{"compound": "MgF2 (110) surface", "system": "reaction Mg* + 2 F* + 2 CH3SH(g) → Mg vacancy + Mg(SCH3)2(g) + 2 HF(g) at a top Mg atom (originally bonded to 5 F), A = 1.58 nm² per surface cell", "method": "ωB97M-V//r²SCAN+rVV10", "remark": "r2SCAN+rVV10 missed its lab check on which materials etch", "overall reaction energy per atom removed [eV]": 7.37}
{"compound": "monoclinic HfO2", "space_group": "P21/c", "system": "Al on Hf's site next to a vacancy of O, on the O site with 4 Hf neighbours at a mean 2.20 Å, net spin 0 μB at charge -1 and 1 μB at charge -2", "method": "HISS", "remark": "the pair isn't bound at some charges; the host also self-traps holes; such values missed their lab check", "vertical emission energy if radiative (hole capture at charge -2) [eV]": 5.42}
{"compound": "ZrHfO4", "space_group": "Pc, #7", "system": "Y substituting for Zr adjacent to Y substituting for Hf, polar orthorhombic phase, Hf and Zr in alternate (001) planes, charge -1, spin 1/2, about C1 symmetry, nucleus: Y with 7 O at 2.20 to 2.34 Å, part of the defect, 3.9 Å from the atom with the most spin", "method": "r²SCAN on HSE06 geometries", "remark": "this charge is never the stable one; the isotropic part lacks core polarization", "isotropic ⁸⁹Y hyperfine coupling a [MHz]": 0.76, "axial ⁸⁹Y hyperfine coupling b (A∥ = a + 2b) [MHz]": -0.04}
{"compound": "BiSbTe3", "space_group": "P2/m", "system": "interstitial Li, an ordered alloy", "method": "HSE06 + a hydrogenic model with r²SCAN's band mass", "remark": "an unsure finite-size correction; a lower state may be missing; spin-orbit coupling matters here, and is left out; this method missed its lab check", "transition level above valence band (+1/0) [eV]": 0.63, "transition level below conduction band (+1/0) [eV]": 0.00}
{"compound": "2×1-reconstructed Ge(001), otherwise H-terminated", "system": "reaction SnCl2(g) → SnCl2* (addition to dangling bonds; the Sn atom bridges the two sites) at the two atoms of one dimer (bare Ge and bare Ge), lateral cell area of 2.56 nm²", "method": "RPBE//r²SCAN+rVV10", "remark": "not checked against measurements; one of the step's bonds has already formed", "adsorption energy before reaction (negative if bound) [eV]": -0.92}
{"compound": "(101) face of alpha-cristobalite SiO2 carrying 4.9 hydroxyls per square nanometre as single silanols", "system": "N atom (in C4H13MoN2O; bonded to 2 C and Mo; one of 2 alike) of the adsorbed product of the step O-Mo(NMe2)3* + H2O → O-Mo(NMe2)2(OH)* + HNMe2 (earlier: Mo(NMe2)4 binds at O-H and loses NMe2 as HNMe2), surface coverage 0.61 nm⁻²", "method": "r²SCAN ΔSCF on r²SCAN+rVV10 geometries", "remark": "not checked against measurements; not fully relaxed in its magnetic state; the product may have lower forms", "core-level N 1s binding-energy shift (relative to N bonded to 2 C and Mo in gaseous Mo(NMe2)4) [eV]": 0.76, "initial-state part of the N 1s shift (relative to N bonded to 2 C and Mo in gaseous Mo(NMe2)4) [eV]": 1.31, "final-state (screening) part of the N 1s shift (relative to N bonded to 2 C and Mo in gaseous Mo(NMe2)4) [eV]": -0.55}
{"compound": "Al(CH3)2 on Al-terminated RuAl(100) with 14.9 preadsorbed Al atoms per nm²", "system": "lateral cell area: 1.07 nm²", "method": "RPBE//rev-vdW-DF2", "remark": "the same calculation in rev-vdW-DF2 missed its lab check on clean surfaces; the layer is metastable", "formation energy (against Al(s), CH4(g) and H2(g)) [eV]": 1.02, "change in adsorption energy from the clean surface (positive if weaker) [eV]": -0.43}
{"compound": "vitreous GeSe", "system": "reaction Ge-Ge + HF → Ge-F + H-Ge of one molecule with one Ge-Ge bond, min. found across such bonds", "method": "r²SCAN+rVV10", "remark": "barely checked against measurements; a learned potential made the glass; probably about 0.2 eV too low, to judge by coupled cluster on molecules", "transition-state energy (relative to the free gas and the empty glass) [eV]": 0.55}
{"compound": "amorphous multicomponent oxide with In, Ga and Zn cations in a mole ratio of 2:3:1", "system": "Ga atom (bonded to 4 O; 3.59 Å from the defect) at interstitial H (charge -1; as H on metal; nearest metals Ga at 1.6 Å, In at 1.9 Å, Ga at 2.9 Å, In at 3.3 Å and Ga at 3.4 Å)", "method": "HSE06 on r²SCAN geometries", "remark": "such values missed their lab check; a learned potential made the glass; usually not the lowest form at this charge; includes a lasting rearrangement of the glass", "quadrupole coupling C_Q of ⁷¹Ga [MHz]": 17.6}
{"compound": "vitreous GeS2", "system": "reaction Ge-S + NH3 → Ge-NH2 + H-S of one molecule with one Ge-S bond, single typical site: bond length 2.23 Å, Ge under attack with 4 S neighbors, departing S with 2 Ge neighbors and a bond angle of 109°", "method": "r²SCAN+rVV10", "remark": "a learned potential made the glass; a higher saddle may lie on the way", "calculated gap of the cell at Γ (at the transition state) [eV]": 1.50}
{"compound": "vapor-phase oxidative addition (OA) step RhCl(CO)2 + HBr → RhHBrCl(CO)2", "method": "transition-state theory with Eckart tunneling on r²SCAN-D4//ωB97X-D3(BJ)", "remark": "the same calculation in ωB97M-V missed its lab check on rates; overstated, as the saddle lies below the reactants; may be far slower at low pressure", "log10 of the rate constant in cm³ molecule⁻¹ s⁻¹ (100 °C, high-pressure limit)": -9.5, "log10 of the rate constant in cm³ molecule⁻¹ s⁻¹ (200 °C, high-pressure limit)": -9.5, "log10 of the rate constant in cm³ molecule⁻¹ s⁻¹ (300 °C, high-pressure limit)": -9.6, "log10 of the rate constant in cm³ molecule⁻¹ s⁻¹ (400 °C, high-pressure limit)": -9.9}
{"compound": "dissociation of adsorbed CH3O into adsorbed HCHO and H on Rh(100)", "method": "optB88-vdW//rev-vdW-DF2", "remark": "the same calculation in rev-vdW-DF2 missed its lab check", "activation barrier from the adsorbed reactant [eV]": 0.60}
{"compound": "unmodified molybdenum (110)", "system": "ordered monolayer of the alcohol C8H18O (R-OH → RO* + ½ H2, R = octyl), coverage 3.58 molecules nm⁻², 1 per surface cell", "method": "rev-vdW-DF2", "remark": "this kind of calculation missed its lab check", "monolayer thickness (from the uncoated surface's top atom to the molecules', not counting H) [Å]": 8.3}
{"compound": "Si2Cl6* → SiCl2SiCl3* + Cl* over Si-terminated NbSi2(10-12) in the presence of 3.9 CH3O per nm²", "system": "lateral cell area: 1.53 nm²", "method": "RPBE//rev-vdW-DF2", "remark": "the layer rearranges into a higher form than its reference, and a lower one may exist; it binds differently on the clean surface", "energy of the transition state less that on the clean surface, both relative to the gas [eV]": 0.41}
{"compound": "Ga-P bond breaking by HBr(aq) in GaP modeled as a GaCl2(H2O)-PH2 cluster", "system": "3 more waters included explicitly, 1 mol dm⁻³ etchant with its components already associated, metal first takes up the new ligand", "method": "ωB97M-V/C-PCM//B3LYP-D4", "remark": "this method missed its lab check; includes the metal's uptake of water; the metal may hold too few waters", "Gibbs energy of the first intermediate relative to the separated reactants (with the bond whole and no new group other than water on the metal, 25 °C) [kJ/mol]": -18.3}
{"compound": "interphase-boundary diffusion of Zr along the coincidence-matched Cu(111)/Ti(0001) interface", "system": "4:3 interface supercell, azimuthal rotation 30°, misfit strain of -0.6% and -0.6% taken up by Ti", "method": "PBEsol", "remark": "the same calculation in r2SCAN missed its lab check; an idealized interface; may depend on the cell's width", "migration barrier of the pair of substitutional Zr and a vacancy on Cu sites (along [-101]) [eV]": 0.86, "migration barrier of the pair of substitutional Zr and a vacancy on Cu sites (along [1-21]) [eV]": 0.86, "migration barrier of the Zr interstitial or interstitialcy (along [-101]) [eV]": 1.73, "migration barrier of the Zr interstitial or interstitialcy (along [1-21]) [eV]": 1.73}